Simulation summary

* the gas-phase ion-pair formation e⁻ + AlF(NH2) → Al(NH2)⁺ + F⁻ + e⁻: r²SCAN-D4//ωB97X-D3(BJ) (remark: not checked against measurements) thermodynamic threshold energy at 0 K 10.09 eV
* an isolated pair of neutral Zn and Se atoms, lowest electronic state found, head-on collision, by centre-of-mass energy: scalar-relativistic r²SCAN (remark: not checked against measurements) r_min at 1 eV 1.743 angstrom, r_min at 3 eV 1.647 angstrom, r_min at 10 eV 1.469 angstrom, r_min at 30 eV 1.255 angstrom, r_min at 100 eV 1.004 angstrom, r_min at 300 eV 0.798 angstrom
* single V atom on unsupported 1H-phase WS2 monolayer with one W atom removed, at the energy maximum along the penetration reaction coordinate: r²SCAN+rVV10 atom–sheet distance, measured from the sheet's mid-plane 1.92 angstrom, net Bader charge of V 1.33 e, V magnetic moment (Hirshfeld) 2.19 Bohr magnetons, total spin magnetic moment 1 Bohr magnetons, shortest V–S distance d_min 2.21 angstrom, E_def of the sheet 0.72 eV
* melt-quenched amorphous InGaZnO4 (quench rate 270 K/ps), O atom (bonded to 2 In and 1 Ga; 3.98 Å from the defect) at interstitial H (charge -1; as H on metal; nearest metals In at 1.7 Å, Zn at 3.0 Å, Ga at 3.2 Å, Zn at 3.4 Å and Zn at 3.5 Å): HSE06 on r²SCAN geometries (remark: such values missed their lab check; a learned potential made the glass; usually not the lowest form at this charge) ¹⁷O quadrupole coupling C_Q (eQV_zz/h) 6.29 MHz
* CHOH on W(110): rev-vdW-DF2 (remark: some starts fell apart, so it may be short-lived) smallest bond length between C of the adsorbate and W of the surface 2.12 angstrom, smallest bond length between O of the adsorbate and W of the surface 2.21 angstrom, r(C–H) within the adsorbate 1.12 angstrom, r(C–O) within the adsorbate 1.50 angstrom, r(O–H) within the adsorbate 0.98 angstrom
* amorphous Ga-Zn oxide (Ga:Zn = 5:1), O atom (bonded to 3 Ga; 3.54 Å from the defect) at an O vacancy (charge 0; the missing O was bonded to 3 Ga; nearest metals Ga at 1.4 Å, Ga at 1.5 Å, Ga at 2.1 Å, Ga at 3.2 Å and Ga at 3.3 Å): DFT (r2SCAN) (remark: not checked against measurements; a learned potential made the glass; with the core hole its sign may differ) initial-state O 1s core-level binding energy shift relative to the O average in the defect-free film -0.40 eV, initial-state chemical shift of the O 1s XPS binding energy from the same atom's defect-free value -0.18 eV
* a-Si3N4 slab terminated by NH2 (4.3 nm⁻²) and NH (4.3 nm⁻²), reaction Mo(NtBu)2(NMe2)2 → MoC12H30N4* (in which the surface's N-Si bond parts; Mo(NtBu)2(NMe2)2 = bis(tert-butylimido)bis(dimethylamido)molybdenum), 2.33 nm² supercell: r²SCAN+rVV10 (remark: not checked against measurements; its edge-sharing tetrahedra may be unusually reactive; one patch of a glass that a learned potential made; other bonds change too; the slab has a lower form) ΔE_rxn (separated reactants → adsorbed products, surface annealed) -1.83 eV
* defect-pyrochlore PbTiO3, stress-free, space group Cc: r²SCAN+rVV10 (remark: not checked against measurements; the defect-pyrochlore cell's phonons weren't tested) min(a, b, c) 9.508 angstrom, middle value of the three lattice constants 10.912 angstrom, maximum cell edge length, max(a, b, c) 11.275 angstrom, formula unit volume V_fu 73.02 Å^3, maximum displacement from an ideal lattice site 1.79 angstrom
* bare (110)-oriented molybdenum surface, surface Mo atom (bonded to 10 Mo, and to 2 O and Ru of the adsorbate; 0.2 Å above the adsorbate-free surface's top heavy atom) beside reacted RuO4 (split into ORu (on Mo) and 3 × O (on Mo)), adsorbed at a surface density of 0.89 × 10¹⁴ per cm²: r²SCAN on r²SCAN+rVV10 geometries (remark: other products may be lower) ground-state Bader charge of Mo 0.74 e, Mo Bader charge (core-hole state, incl. hole charge) 0.29 e
* a free-standing (001) film of 6 cation layers cut from monoclinic (P21/c) Hf0.5Zr0.5O2, Hf and Zr in alternate planes, with 1 NH3 taken up on each face per 27 Å² cell: r²SCAN+rVV10 (remark: not checked against measurements) E_surf (mean of both faces, relative to the crystal and free NH3 at 0 K) 0.96 J/m^2, formation energy relative to monoclinic P21/c bulk and gas-phase NH3 at 0 K 265.6 meV per cation, parent-crystal ΔE vs. bulk monoclinic (P21/c) 0.4 meV per cation, [E(slab + n NH3) − E(bare slab) − n E(NH3)]/n -1.604 eV
* Pt(CH2CHCH2)* ⟶ Pt(CH2CHCH)* + H* at the Si-terminated (011) facet of PtSi (lattice constants b < a < c): harmonic transition-state theory on r²SCAN+rVV10//rev-vdW-DF2 (remark: the same calculation in rev-vdW-DF2 missed its lab check on barriers; the barrier may be too low, as DFT didn't follow the whole path) log10(k_f/s⁻¹) at 200 °C 2.5, log10(k_f/s⁻¹) at 300 °C 4.3, log10(k_f/s⁻¹) at 400 °C 5.6, log10 of the reverse rate coefficient in s⁻¹ per surface site at 300 °C, for unit coverages of the reacting species 2.1
* a-Al2O3 (7.2 OH/nm²), C atom (in C10H31N5Ta; bonded to 3 H and N; one of 10 alike) of reacted Ta(NMe2)5 (turned into C10H31N5Ta (with H from the slab, on O)), adsorbed at a surface density of 0.45 × 10¹⁴ per cm²: PBEsol ΔSCF on r²SCAN+rVV10 geometries (remark: its lab check passed, but had no case like this; one small patch, and a learned potential made the glass; the surface is metastable, as it has a lower form; other products may be lower) C 1s BE (vs. E_vac of the adsorbate-free surface, one-point calibration to experiment) 290.59 eV
* Si (space group #227), Pt_Si at the 60° perfect dislocation, Burgers vector 1/2⟨110⟩, line along ⟨110⟩, glide plane (111), core structure: glide set, with a 5/7 ring and its core atoms paired along the line, one defect per 15.4 Å of line: DFT (r2SCAN) (remark: this method missed its lab check; the clean dislocation would itself be charged) dislocation binding energy of the defect with charge 0, positive if attractive 1.65 eV
* Ca atom adsorbed on Si-terminated CaSi2(0001) (R-3m phase), ideal surface with the energetically preferred termination: DFT (r2SCAN) (remark: not checked against measurements; this ideal face wouldn't be stable in equilibrium) E_form^eff (T = 300 °C, vs. bulk crystal at exact stoichiometry) 0.03 eV
* (110) NiF2, reaction Ni* + 2 F* + Al(CH3)3(g) → Ni vacancy + NiF(CH3)(g) + AlF(CH3)2(g) at a top Ni atom (originally bonded to 5 F), 1.20 nm² surface cell: RPBE//r²SCAN+rVV10 (remark: r2SCAN+rVV10 missed its lab check on which materials etch) energy of the overall reaction per atom removed 1.90 eV
* C6H8 (1,3-cyclohexadiene) adlayer on Ru(0001), 1.02 nm² cell, chd: 1,3-cyclohexadiene: rev-vdW-DF2 (remark: not checked against measurements) average E_ads at 2.0 adsorbates/nm², negative for exothermic adsorption -2.27 eV, average E_ads at 2.9 adsorbates/nm², negative for exothermic adsorption -2.11 eV
* Si0.5Ge0.5(100)-(2×1) with one F per dimer atom, etch step (*Si)GeF3 + *Si-F → *Si + *Si + GeF4(g) (GeF4 leaving, with a neighbour's F; once the site has reacted with 2 F2), starting geometry around one Ge atom: Ge-F bonds of 1.70, 1.74 and 1.75 Å, Ge-Si bond of 2.38 Å, in a cell of 1.22 nm²: r²SCAN+rVV10 (remark: not checked against measurements; one random arrangement of the alloy; other bonds change too) reaction energy to the adsorbed products, before desorption 2.09 eV
* a-SiO2 (4.1 OH/nm²), reaction O-[C3H9Si]* + RuCpEt(CO)2 → O-Ru(C5H5)(CO)2* + [C3H9Si]Et (RuCpEt(CO)2 = dicarbonyl(cyclopentadienyl)(ethyl)ruthenium) at a full inhibitor layer of (dimethylamino)trimethylsilane (bound by SiMe3(NMe2) + H* → SiC3H9* + C2H7N; 2.8 per nm²), less one molecule per cell,, 1.45 nm² periodic slab, gas held at 10 Pa: transition-state theory on rev-vdW-DF2//r²SCAN+rVV10 (remark: not checked against measurements; from a constrained structure, not a true saddle; one patch of a glass that a learned potential made; the final products' energy is unknown; the slab has a lower form; with estimated vibrations) log10 of the net turnover frequency in s⁻¹ at 150 °C, neglecting competing reactions -55.7, log10 of the net turnover frequency in s⁻¹ at 250 °C, neglecting competing reactions -45.3, log10 of the net turnover frequency in s⁻¹ at 350 °C, neglecting competing reactions -38.2
* a-HfO2 (6.7 OH/nm²), inhibitor layer of ethanol (bound by EtOH + OH* → C2H5O* + H2O), 1.19 nm² supercell: HSE06-D3(BJ)//r²SCAN+rVV10 (remark: r2SCAN+rVV10 missed its lab check on layers' densities and losses; one patch of a glass that a learned potential made) ΔE_rxn per added molecule, 0 → 0.8 nm⁻² -0.18 eV, ΔE_rxn per added molecule, 0.8 → 1.7 nm⁻² -0.28 eV, ΔE_rxn per added molecule, 1.7 → 2.5 nm⁻² -0.17 eV, ΔE_rxn per added molecule, 2.5 → 3.3 nm⁻² -0.16 eV, ΔE_rxn per added molecule, 3.3 → 4.2 nm⁻² -0.10 eV, ΔE_rxn per added molecule, 4.2 → 5 nm⁻² -0.17 eV
* one Ir atom on defect-free freestanding single-layer 1T-PtSe2: r²SCAN+rVV10 (remark: not checked against measurements; may not be converged; a lower state that displaces an atom of the sheet isn't counted) penetration barrier through the sheet from the most stable site 1.59 eV
* one Ru atom on free-standing monolayer 1H-NbS2 with one S vacancy in the upper face: r²SCAN+rVV10 on rev-vdW-DF2 geometries (remark: not checked against measurements; noisy, as this method makes the sheet falsely magnetic) penetration barrier through the sheet from the most stable site 2.08 eV
* the reaction Ti(Cp)* → Ti* + (Cp)* on Al-terminated γ-TiAl(110): optB88-vdW//rev-vdW-DF2 (remark: this method puts whole depositions too far uphill) surface reaction energy ΔE, each adsorbate in its own cell 2.08 eV
* bilayer of H-MoSTe (Te-Mo-S from the bottom) on WSe2 midway between AbA BcB and AbA CaC stacking, site letters run upward, cations lowercase and anions uppercase, layers constrained to equal in-plane lattice constants: rev-vdW-DF2 (remark: not checked against measurements) dipole potential step (upper vacuum relative to lower vacuum) -1371.3 mV
* cluster of 6 copper atoms on a (0001)-oriented 4H-SiC substrate passivated with one H per uppermost Si atom, lowest-lying isomer found, unreacted with the support: r²SCAN+rVV10 (remark: this method missed its lab check; rests on an intact structure that is metastable against reacting with the surface) island binding energy per atom with respect to well-separated adatoms (> 0 if bound) 1.60 eV, detachment energy of one atom to an isolated adatom 2.36 eV, formation energy per metal atom (reference: bulk metal) 1.79 eV, energy released per atom on forming the adsorbed cluster from free gas-phase atoms (positive if exothermic) 2.35 eV, reaction energy for dissociation into adsorbed fragments of 4 and 2 atoms 2.49 eV, reaction energy for dissociation into adsorbed fragments of 3 and 3 atoms 2.70 eV
* Cl-covered Ge(110), reaction GeH4(g) + Cl* → H* + GeH3Cl(g) (exchange with a surface group; the two bonds swap partners) at a surface Ge atom, 1.36 nm² cell: HSE06-D3(BJ)//r²SCAN+rVV10 (remark: not checked against measurements; includes the strain of a crowded layer) reactant adsorption energy (negative if bound) -0.18 eV, ΔE_rxn from the separated reactants to the separated products -0.33 eV, reaction energy from separated reactants to adsorbed products, before desorption 0.82 eV
* reaction Rh(cod)(Cp)* + O* → Rh(cyclo[CCHCHCHCH])(cod)* + OH* on Rh(111) precovered with 5.1 O per nm², 1.57 nm² cell, cod: 1,5-cyclooctadiene: rev-vdW-DF2 (remark: the barrier may be too high, as the path starts above the reactants' lowest state; a lower path, on which other bonds change too, may exist) C–H distance in the transition state, breaking bond 1.37 angstrom, d(H–O) at the transition state for the incipient bond 1.33 angstrom, magnitude of the TS imaginary frequency with the slab atoms held fixed 1316 cm-1, q_Bader(ads) at the TS -0.24 e, zero-point vibrational energy correction to the forward reaction barrier -0.11 eV
* CaCu4P2 (space group #136), r2SCAN-relaxed structure: PBEsol + Boltzmann transport with a constant mean free path (remark: the same calculation in r2SCAN missed its lab check; so anisotropic that a polycrystal's value can lie far from the mean) initial slope dρ_H/dB of the ordinary Hall resistivity for B ∥ a at 295 K (negative if electron-like) -0.635 ×10⁻¹⁰ m³/C, low-field ordinary R_H (295 K, H ∥ c) -16.5 ×10⁻¹⁰ m³/C, directionally averaged low-field Hall coefficient R_0 at T = 295 K -5.93 ×10⁻¹⁰ m³/C
* amorphous HfO2 on amorphous SiO2, Si atom (bonded to 4 O at 1.59 to 1.63 Å; 3.3 Å from the defect's centre; 1.4 Å into the amorphous SiO2 from the interface) at Ti on Hf's site (charge -1; spin moment 1 μB; at the interface) in a stack: HSE06 ΔSCF (remark: atoms' shifts narrowly missed their lab check; one small model of the interface; the mean of any spin-split line; includes a wider rearrangement of the stack; the frozen core made Si's shifts 12% too large in test molecules) E_B(Si 2p, with defect) − E_B(Si 2p, same atom without defect) -0.19 eV
* gas-phase reaction HfEt4 → HfEt3 + Et: CCSD(T)//PBE0-D3(BJ) (remark: not checked against measurements) DH_298 (bond dissociation enthalpy) 317.7 kJ mol⁻¹
* the gas-phase dissociative electron attachment e⁻ + TeMe(NCO) → Te(NCO) + CH3⁻: B2GP-PLYP-D3(BJ)//ωB97X-D3(BJ) (remark: not checked against measurements) thermodynamic threshold energy at 0 K 2.23 eV
* clean GaAs(001) β2(2×4), neutral C atom on As's site, 2.55 nm² surface cell: r²SCAN+rVV10 (remark: this method missed its lab check; a carrier lies partly on the slab's underside; may include the trapping of the dopant's carrier) segregation energy from the seventh atomic layer to the top atomic layer (negative if favourable) 0.32 eV, segregation energy from the seventh atomic layer to the third atomic layer (a fourfold site) (negative if favourable) -0.39 eV, segregation energy from the seventh atomic layer to the third atomic layer (a threefold site next to one anion) (negative if favourable) 0.34 eV, segregation energy from the seventh atomic layer to the fifth atomic layer (negative if favourable) -0.02 eV
* amorphous MoO3 with 4.1 OH per nm² (a model of molybdenum's native oxide), tetrakis(tert-butoxo)hafnium adsorbed, 1.46 nm² cell: rev-vdW-DF2//r²SCAN+rVV10 (remark: not checked against measurements; one patch of a glass that a learned potential made) molecular E_ads, negative for exothermic adsorption -1.07 eV